* RhPd4Zn5(101) surface (No. 123), 11.9 Å thick film: hybrid DFT (HSE06) computed VBM–CBM gap 0.00 eV
* Sc8Si (I4/mmm): hybrid DFT (HSE06) computed VBM–CBM gap 0.00 eV